aq. H2O2 oxidation of Ge(SiH3)3-SiH3 (Ge-Si bond, SiGe cluster model), 3 extra explicit waters, c(etchant) = 1 mol/L, oxidation in one step; ωB97M-V/SMD//B3LYP-D4 (remark: this method missed its lab check; ωB97M-V's barriers for Ge and SiGe are far above those from measured etch rates); ΔG‡ component at 25 °C from the electronic energy in vacuum 76.3 kJ mol⁻¹; continuum solvation term of the activation Gibbs energy ΔG‡ at 25 °C -7.2 kJ mol⁻¹; zero-point energy contribution to the Gibbs free energy of activation at 25 °C -0.4 kJ mol⁻¹; ΔH‡_thermal (25 °C, excl. ZPE) -0.1 kJ mol⁻¹; entropic component of the activation free energy (−TΔS, 25 °C) 53.6 kJ mol⁻¹
aqueous cleavage of the Si-O bond of Si(OH)2F-OSiH3 (a cluster model of SiO2) by water (helped by NH4⁺), associative pathway, 3 additional explicit waters, etchant concentration 1 mol/L; ωB97M-V/SMD//B3LYP-D4 (remark: this method missed its lab check); ΔG‡ component at 25 °C from the electronic energy in vacuum 17.7 kJ mol⁻¹; continuum solvation term of the activation Gibbs energy ΔG‡ at 25 °C -31.2 kJ mol⁻¹; zero-point energy contribution to the Gibbs free energy of activation at 25 °C 12.4 kJ mol⁻¹; ΔH‡_thermal (25 °C, excl. ZPE) -4.2 kJ mol⁻¹; entropic component of the activation free energy (−TΔS, 25 °C) 62.9 kJ mol⁻¹
Sn silicate Sn-O bond cleavage by H3PO4 (Sn(OH)3-OSi(OH)3 cluster, water as solvent), 3 extra explicit H2O, [etchant] = 1 M, incoming ligand coordinates to the metal first; ωB97M-V/SMD//B3LYP-D4 (remark: this method missed its lab check; the vibrations don't confirm a saddle; the metal has fewer neighbors than in many solids, so may react far more easily than its film; the metal may hold too few waters; ωB97M-V's barriers on metals are below measured ones; forms with a further bridge, which can be much lower, were left out); ΔG‡ component at 25 °C from the electronic energy in vacuum -10.6 kJ mol⁻¹; continuum solvation term of the activation Gibbs energy ΔG‡ at 25 °C 71.4 kJ mol⁻¹; zero-point energy contribution to the Gibbs free energy of activation at 25 °C -6.9 kJ mol⁻¹; ΔH‡_thermal (25 °C, excl. ZPE) 1.1 kJ mol⁻¹; entropic component of the activation free energy (−TΔS, 25 °C) -4.5 kJ mol⁻¹
the aqueous cleavage of the Si-O bond of Si(CH3)3-OSiH3 (a cluster model of a low-k organosilicate) by H3PO4 with H3O⁺, 3 further explicit waters, etchant at 1 mol/L, its parts already together, direct path with no adduct; ωB97M-V/SMD//B3LYP-D4 (remark: this method missed its lab check); ΔG‡ component at 25 °C from the electronic energy in vacuum 8.7 kJ mol⁻¹; continuum solvation term of the activation Gibbs energy ΔG‡ at 25 °C 18.5 kJ mol⁻¹; zero-point energy contribution to the Gibbs free energy of activation at 25 °C 3.3 kJ mol⁻¹; ΔH‡_thermal (25 °C, excl. ZPE) 1.1 kJ mol⁻¹; entropic component of the activation free energy (−TΔS, 25 °C) 52.6 kJ mol⁻¹
Si-O bond breaking by NH2O⁻(aq) in SiO2 modeled as a Si(OH)2F-OSi(OH)3 cluster, associative pathway, 3 additional explicit waters, etchant concentration 1 mol/L; ωB97M-V/SMD//B3LYP-D4 (remark: this method missed its lab check); ΔG‡ component at 25 °C from the electronic energy in vacuum 77.1 kJ mol⁻¹; continuum solvation term of the activation Gibbs energy ΔG‡ at 25 °C -13.3 kJ mol⁻¹; zero-point energy contribution to the Gibbs free energy of activation at 25 °C -5.8 kJ mol⁻¹; ΔH‡_thermal (25 °C, excl. ZPE) 1.4 kJ mol⁻¹; entropic component of the activation free energy (−TΔS, 25 °C) -4.1 kJ mol⁻¹
hydrolytic Si–O bond scission in water for the SiH3–OSiH3 cluster model of hydrogen silsesquioxane (HSQ), associative pathway in pure water, 3 extra explicit H2O; ωB97M-V/SMD//B3LYP-D4 (remark: this method missed its lab check); ΔG‡ component at 25 °C from the electronic energy in vacuum 81.6 kJ mol⁻¹; continuum solvation term of the activation Gibbs energy ΔG‡ at 25 °C -39.6 kJ mol⁻¹; zero-point energy contribution to the Gibbs free energy of activation at 25 °C 3.3 kJ mol⁻¹; ΔH‡_thermal (25 °C, excl. ZPE) -2.8 kJ mol⁻¹; entropic component of the activation free energy (−TΔS, 25 °C) 45.7 kJ mol⁻¹
combined attack of HF and H3O⁺ on a Ga(OH)2(H2O)-NHGa(OH)2(H2O) cluster representing GaN with Ga–N bond rupture in aqueous medium, 1 M pre-complexed etchant, +3 explicit H2O, new metal-ligand bond forms first; ωB97M-V/SMD//B3LYP-D4 (remark: this method missed its lab check; the metal has fewer neighbors than in many solids, so may react far more easily than its film; the metal may hold too few waters; ωB97M-V's barriers on metals are below measured ones; forms with a further bridge, which can be much lower, were left out); ΔG‡ component at 25 °C from the electronic energy in vacuum 108.3 kJ mol⁻¹; continuum solvation term of the activation Gibbs energy ΔG‡ at 25 °C -19.8 kJ mol⁻¹; zero-point energy contribution to the Gibbs free energy of activation at 25 °C -9.3 kJ mol⁻¹; ΔH‡_thermal (25 °C, excl. ZPE) 0.7 kJ mol⁻¹; entropic component of the activation free energy (−TΔS, 25 °C) -2.6 kJ mol⁻¹
the aqueous cleavage of the Si-N bond of Si(NHSiH3)2F-NHSiH3 (a cluster model of silicon nitride) by water (helped by NH4⁺), 3 further explicit waters, etchant at 1 mol/L, associative path; ωB97M-V/SMD//B3LYP-D4 (remark: this method missed its lab check; ωB97M-V's Si-N barriers are far below those from measured etch rates); ΔG‡ component at 25 °C from the electronic energy in vacuum -34.2 kJ mol⁻¹; continuum solvation term of the activation Gibbs energy ΔG‡ at 25 °C 27.0 kJ mol⁻¹; zero-point energy contribution to the Gibbs free energy of activation at 25 °C 15.3 kJ mol⁻¹; ΔH‡_thermal (25 °C, excl. ZPE) -4.4 kJ mol⁻¹; entropic component of the activation free energy (−TΔS, 25 °C) 65.6 kJ mol⁻¹
H3O⁺-assisted hydrolysis of Si(OH)3–NHCH3 (a cluster mimicking SiCN) at the Si–N bond in water, associative pathway, 3 additional explicit waters, etchant concentration 1 mol/L; ωB97M-V/SMD//B3LYP-D4 (remark: this method missed its lab check; ωB97M-V's Si-N barriers are far below those from measured etch rates); ΔG‡ component at 25 °C from the electronic energy in vacuum 65.8 kJ mol⁻¹; continuum solvation term of the activation Gibbs energy ΔG‡ at 25 °C -13.6 kJ mol⁻¹; zero-point energy contribution to the Gibbs free energy of activation at 25 °C -13.0 kJ mol⁻¹; ΔH‡_thermal (25 °C, excl. ZPE) 0.7 kJ mol⁻¹; entropic component of the activation free energy (−TΔS, 25 °C) -5.1 kJ mol⁻¹
Zr–O bond cleavage in Zr(OH)3-OZr(OH)3 (a cluster model of ZrO2) by H2O2 in aqueous solution with the reagent's O–O bond left intact, 3 extra explicit H2O, [etchant] = 1 M, incoming ligand coordinates to the metal first; ωB97M-V/SMD//B3LYP-D4 (remark: this method missed its lab check; the metal has fewer neighbors than in many solids, so may react far more easily than its film; the metal may hold too few waters; ωB97M-V's barriers on metals are below measured ones; forms with a further bridge, which can be much lower, were left out); ΔG‡ component at 25 °C from the electronic energy in vacuum 115.9 kJ mol⁻¹; continuum solvation term of the activation Gibbs energy ΔG‡ at 25 °C -65.7 kJ mol⁻¹; zero-point energy contribution to the Gibbs free energy of activation at 25 °C 4.3 kJ mol⁻¹; ΔH‡_thermal (25 °C, excl. ZPE) -2.7 kJ mol⁻¹; entropic component of the activation free energy (−TΔS, 25 °C) 5.9 kJ mol⁻¹
the aqueous oxidation of the Ga-N bond of GaCl2(H2O)-NH2 (a cluster model of GaN) by H2O2, 3 further explicit waters, etchant at 1 mol/L, multistep oxidation; ωB97M-V/SMD//B3LYP-D4 (remark: this method missed its lab check; probably too high, as this functional overestimates saddles with a long O-O bond; the metal has fewer neighbors than in many solids, so may react far more easily than its film; the metal may hold too few waters; ωB97M-V's barriers on metals are below measured ones); ΔG‡ component at 25 °C from the electronic energy in vacuum 12.3 kJ mol⁻¹; continuum solvation term of the activation Gibbs energy ΔG‡ at 25 °C 100.1 kJ mol⁻¹; zero-point energy contribution to the Gibbs free energy of activation at 25 °C -1.1 kJ mol⁻¹; ΔH‡_thermal (25 °C, excl. ZPE) -0.2 kJ mol⁻¹; entropic component of the activation free energy (−TΔS, 25 °C) 54.4 kJ mol⁻¹
breaking of the Ga-N bond in a cluster model of GaN, Ga(OH)2(H2O)-NH2, on reaction with H3PO4 in the aqueous phase, 3 extra explicit H2O, [etchant] = 1 M, incoming ligand coordinates to the metal first; ωB97M-V/SMD//B3LYP-D4 (remark: this method missed its lab check; the metal has fewer neighbors than in many solids, so may react far more easily than its film; the metal may hold too few waters; ωB97M-V's barriers on metals are below measured ones); ΔG‡ component at 25 °C from the electronic energy in vacuum 50.2 kJ mol⁻¹; continuum solvation term of the activation Gibbs energy ΔG‡ at 25 °C 3.3 kJ mol⁻¹; zero-point energy contribution to the Gibbs free energy of activation at 25 °C -2.5 kJ mol⁻¹; ΔH‡_thermal (25 °C, excl. ZPE) 0.0 kJ mol⁻¹; entropic component of the activation free energy (−TΔS, 25 °C) -0.8 kJ mol⁻¹